- As2GaIn2Sb in Imm2, #44, (100) surface plane, 8.6 Å film: revTPSS (remark: doubtful: it includes the strain energy of another functional's geometry) surface energy 0.45 J/m²
- PdAuSn2 in P-3m1, (10-10) surface, 7.3 Å film: DFT-PBE surface energy 0.69 J/m²
- 15R-SZn in R3m, #160, (11-20) surface plane, 7.6 Å film: PBE+U (remark: doubtful: it includes the strain energy of another functional's geometry) surface energy 0.43 J/m²
- C2TiZr in Pmmn, #59, (010) surface plane, 4.5 Å film: MACE-MPA-0 (machine-learned potential) surface energy 2.03 J/m²
- In2AlAs3 in Imm2, (010) surface, 12.6 Å film: PET-MAD-S 1.6 (machine-learned potential) surface energy 0.59 J/m²
- CoF4Na in Cmmm, #65, (010) surface plane, 3.6 Å film: DFT-PBEsol surface energy 0.19 J/m²
- MnFeNi2 in P4mm, (110) surface, 3.5 Å film: PET-OMat-S (machine-learned potential) surface energy 2.27 J/m²
- GaP, (110) surface plane, 3.8 Å film: RPBE surface energy 0.46 J/m² [expt.: surface energy 1.9 J/m² (zinc-blende, (110) face)]
- Ni3Al4 in C2/m, (001) surface, 4.6 Å film: AM05 (remark: doubtful: it includes the strain energy of another functional's geometry) surface energy 1.76 J/m²
- GeSiW in Cmcm, #63, (001) surface plane, 11.5 Å film: rSCAN (remark: doubtful: it includes the strain energy of another functional's geometry) surface energy 2.06 J/m²
- LiBGeO4 in I-4, (100) surface, 4.6 Å film: RPBE (remark: doubtful: it includes the strain energy of another functional's geometry) surface energy 0.61 J/m²
- BiInS3 in P21/m, (010) surface, 5.8 Å film: DFT-PBEsol surface energy 0.54 J/m²
- ε-TiH2 in I4/mmm, (101) surface, 12.6 Å film: DFT-PBE (remark: doubtful: it includes the strain energy of another functional's geometry) surface energy 1.23 J/m²
- TiCrSb2 in P-3m1, (10-10) surface, 7.0 Å film: PW91 (remark: doubtful: it includes the strain energy of another functional's geometry) surface energy 1.05 J/m²
- CoFe3 in Pmma, #51, (100) surface plane, 4.0 Å film: DFT (LDA) (remark: doubtful: it includes the strain energy of another functional's geometry) surface energy 3.23 J/m²
- MgO4Zn3 in Cm, #8, (010) surface plane, 8.1 Å film: rigid-ion Morse (force field) surface energy 1.27 J/m²
- B2CoNi in Pmc21, #26, (010) surface plane, 11.7 Å film: DFT (LDA) (remark: doubtful: it includes the strain energy of another functional's geometry) surface energy 2.94 J/m²
- BaCdAsF in P4/nmm, (100) surface, 4.4 Å film: PET-MAD-S 1.6 (machine-learned potential) surface energy 0.63 J/m²
- N3Nb2Ti in Cmcm, #63, (010) surface plane, 22.9 Å film: PET-OMAD-S (machine-learned potential) surface energy 2.02 J/m²
- tetragonal InSe2Tl in I4/mcm, #140, (101) surface plane, 10.4 Å film: DFT-PBEsol surface energy 0.47 J/m²
- AlCu2InO4 in C2/m, #12, (010) surface plane, 7.6 Å film: DFT-PBE (remark: doubtful: it includes the strain energy of another functional's geometry) surface energy 0.75 J/m²
- ScAlO3 in R3c, (11-20) surface, 5.1 Å film: vdW-DF-C09 (remark: doubtful: it includes the strain energy of another functional's geometry) surface energy 1.89 J/m²
- HfO4Zr in Pc, #7, (010) surface plane, 5.2 Å film: MACE-MPA-0 (machine-learned potential) surface energy 0.85 J/m²
- BiNiPdSb in P3m1, #156, (11-20) surface plane, 6.2 Å film: PET-OMat-S (machine-learned potential) surface energy 0.72 J/m²
- Cd5S3Se2 in I-4m2, #119, (100) surface plane, 6.3 Å film: DFT (LDA) (remark: doubtful: it includes the strain energy of another functional's geometry) surface energy 0.55 J/m²
- SnTi2Zn in Pmmm, #47, (110) surface plane, 7.1 Å film: DFT-PBEsol surface energy 1.41 J/m²
- B2NP in R3m, (11-20) surface, 7.3 Å film: MACE-MPA-0 (machine-learned potential) surface energy 0.68 J/m²
- CuZr2 in I4/mmm, (001) surface, 22.1 Å film: EAM (force field) surface energy 1.30 J/m²
- ε-OTi, (10-10) surface plane, 7.1 Å film: DFT-PBE (remark: doubtful: it includes the strain energy of another functional's geometry) surface energy 2.13 J/m²
- fcc Co, (110) surface plane, 6.2 Å film: DFT (LDA) surface energy 3.18 J/m² [expt.: Co (Fm-3m): mean surface energy 2.282 J/m² (high temperature, near melting point)]
- PtNiSi2 in Pmc21, (010) surface, 5.9 Å film: PET-MAD-S 1.6 (machine-learned potential) surface energy 2.20 J/m²
- CaO4Sr in I422, #97, (100) surface plane, 9.7 Å film: DFT-PBEsol surface energy 1.00 J/m²